At the PBEsol on r2SCAN geometries level, interstitially incorporated Ga in amorphous WN (starting positions at the largest voids, after relaxation, mean over sites) (remark: not checked against measurements; a learned potential made the glass; the glass settled further at some sites; an estimate, as the glass settled further at some sites) shows a solution energy (against bulk Ga) of 0.62 eV. According to r2SCAN-D4/SMD//B3LYP-D4, F⁻-induced cleavage of the Si-C bond of SiF3-C6H5 in water (cluster model of an as-deposited or plasma-treated low-k film) (3 additional explicit water molecules, 1 M etchant, associative mechanism) (remark: this method missed its lab check; no saddle was found, so a constrained structure stands in for it) has a Gibbs energy of the first transition state relative to the separated reactants (Si-F forms, 25 °C) of 27.7 kJ/mol. At the r2SCAN+rVV10//rev-vdW-DF2 level, the reaction HCOOH* → HCO* + OH* on Ru(0001) precovered with 2.5 acac per nm² (1.59 nm² cell, acac: acetylacetonate) (remark: not checked against measurements; an adsorbed state may be short-lived) shows a reaction energy (each species adsorbed separately) of -0.95 eV. According to PBEsol on HSE06 geometries, Hf on Al's site next to Si on Al's site in θ-Al2O3 (C2/m) (charge +1, spin 1/2, on the Al site with 4 O at a mean 1.77 Å and the Al site with 6 O at a mean 1.93 Å, about Cs symmetry, nucleus: Al with 6 O at 1.84 to 2.01 Å, 4.38 Å from the atom with the most spin) (remark: this charge is never the stable one) has a net spin on the atom (in its Voronoi cell) of 0.009 electrons. According to PBEsol ΔSCF on r2SCAN+rVV10 geometries, a C atom (bonded to 2 H and 2 C; one of 2 alike) of intact adsorbed butanal on dehydrated amorphous SiO2 surface exposing strained silicon atoms and bearing 1.4 free OH groups per square nanometer (coverage = 0.69/nm2) (remark: not checked against measurements; one small patch, and a learned potential made the glass; the surface is metastable, as it has a lower form; at best metastable, as a reacted form is lower) has a core-level C 1s binding-energy shift (relative to C bonded to 2 H and 2 C in gaseous butanal, a mean over 2 such atoms) of 0.80 eV. At the optB88-vdW//rev-vdW-DF2 level, an Al(C2H5)3 adsorbate on Al-terminated Al3Ta(110) bearing 5.0 I atoms nm⁻² (supercell area of 1.4 nm²) (remark: a rough estimate, and no saddle) shows an energy to press the molecule through the layer, relative to the gas of 0.07 eV. According to r2SCAN+rVV10, a substrate-free ZrO2 film with a thickness of 6 cation layers, cut parallel to the (001) plane of the polar Pca21 crystal (P along c, 1 F⁻ added to the P+ surface and 1 H⁺ to the P− surface per 27 Å²) (remark: not checked against measurements; rough, as the bare film leaves this phase) has an energy change from the bare film (per pair of charges put on the faces, taking up HF, negative if favorable) of -1.337 eV. According to harmonic transition-state theory on rev-vdW-DF2, the reaction Ir(hfac)(CO)2* → Ir(CF3C(O)CC(CF3)O)(CO)2* + H* on Ir(211) precovered with 7.7 CO per nm² (1.82 nm² cell, hfac: hexafluoroacetylacetonate) (remark: this method missed its lab check on clean surfaces' barriers; it may split as it lands; may be too fast, as any rise to the separated fragments isn't counted) has a log10 of the forward rate constant in s⁻¹ (200 °C) of -1.3, a log10 of the forward rate constant in s⁻¹ (300 °C) of 1.3 and a log10 of the forward rate constant in s⁻¹ (400 °C) of 3.1. According to r2SCAN+rVV10, the reaction N-AlMeCl* + NH2 → N-AlMe(NH2)* + Cl (ligand's substitution by a radical; following N-H* + AlMe2Cl → N-AlMeCl* + CH4; the grafted Al is bonded to one N and one NH2 of the surface) on AlN(10-10) terminated by Al–NH2 and N–H groups (one per surface Al and N, respectively) (cell area 0.93 nm²) (remark: not checked against measurements) has an activation barrier (from the adsorbed state) of 0.62 eV, a transition-state energy (relative to the separated reactants) of 0.41 eV, a reverse barrier (from the adsorbed products) of 1.03 eV and an overall barrier (largest rise from any state to a later one, desorption included) of 1.46 eV. At the r2SCAN with half a core hole level, an O atom (neighbours In at 2.12 Å (which has 6 O), In at 2.19 Å (5 O), In at 2.27 Å (6 O)) in amorphous In-Zn-O with In:Zn = 5:1 (defect-free quenched configuration #4, spectral broadening 1 eV, measured ZnO peak used as the energy calibration standard) (remark: such values missed their lab check; a learned potential made the glass) shows an onset of the O K-edge absorption (where the cross-section reaches 0.25 Mb) of 530.52 eV, a centroid of the O K-edge absorption (over 528 to 548 eV) of 537.84 eV, a peak energy of the O K-edge absorption (1st of 2 peaks) of 532.6 eV and a peak energy of the O K-edge absorption (2nd of 2 peaks) of 538.2 eV. At the DFT-HSE06 level, Pt migration by the interstitial mechanism in anatase TiO2 (I41/amd) (path: the lowest for long-range travel, charge +2) (remark: not checked against measurements) shows a migration barrier of 1.77 eV, a migration volume (positive if pressure raises the barrier) of 4.0 Å³, a slope of the migration barrier with tensile biaxial strain in the (001) plane of -4 meV/%, a slope of the migration barrier with tensile strain under uniaxial stress along [100] (minimum over orientations) of -77 meV/% and a slope of the migration barrier with tensile strain under uniaxial stress along [100] (maximum over orientations) of 74 meV/%. According to rev-vdW-DF2, the reaction Rh(hfac)(CO)2(g) + 3/8 Al(CH3)3(g) → Rh(s) + 3/8 Al(hfac)(CH3)2(g) + 1/2 Hhfac(g) + 3/8 CH2CF2(g) + 9/4 CO(g) (Hhfac: hexafluoroacetylacetone (enol), hfac: hexafluoroacetylacetonate) (remark: this method missed its lab check, putting depositions too far uphill) has an electronic reaction energy of 1.06 eV, a reaction free energy with each gas at 1 bar (200 °C) of -0.56 eV, a reaction free energy with each gas at 1 bar (300 °C) of -0.87 eV and a reaction free energy with each gas at 1 bar (400 °C) of -1.18 eV. According to DFT-HSE06, Mg_Sc in cubic Sc2O3 (at the Sc site with 6 O neighbors (average distance 2.12 Å), spin moment 1 μB in the 0 charge state and 0 μB in the -1 charge state, with the 0 charge state in a metastable structure) (remark: the same atoms are lower as another defect; the host itself traps this carrier about as well) has a transition level above valence band (0/-1) of 0.60 eV and a transition level below conduction band (0/-1) of 5.11 eV. At the HSE06 on r2SCAN geometries level, an O atom (bonded to 3 In and 1 Ga; 3.88 Å from the defect) at an O vacancy holding two H (charge +2; as one H on metal and a hydroxyl; the missing O was bonded to 1 In and 2 Ga; nearest metals Ga at 2.0 Å, Ga at 2.1 Å, In at 2.4 Å, In at 3.0 Å and Ga at 3.7 Å) in amorphous In-Ga-O with In:Ga = 2:1 (remark: such values missed their lab check; a learned potential made the glass) shows a quadrupole coupling C_Q of ¹⁷O of -2.32 MHz. At the DFT-HSE06 level, Re on Si's site in 4H-SiC (P63mc) (4H polytype, charge +1, spin 1, on the quasi-cubic site of Si, about C3v symmetry, nucleus: C with 4 Si at 1.87 to 1.90 Å, 4.75 Å from the atom with the most spin, mean of 6 alike) shows an isotropic ¹³C hyperfine coupling a of 1.44 MHz, an axial ¹³C hyperfine coupling b (A∥ = a + 2b) of 0.23 MHz and a net spin on the atom (in its Voronoi cell) of 0.002 electrons. According to DFT-PBEsol, the band of the Hf-O stretch of OH bonded to Hf (mixed with the torsion of OH bonded to Hf; one mode per cell) at the reacting site before the step O-H* + GaEt3 → O-GaEt2* + C2H6 on hydroxylated (-111)-oriented monoclinic HfO2 surface with 2.3 × 10¹⁴ terminal and 2.3 × 10¹⁴ bridging OH per cm² (1.3 nm² surface cell) (remark: not checked against measurements; rough, from few k-points) has an infrared intensity (per cell, summed over both in-plane directions) of 26 km/mol.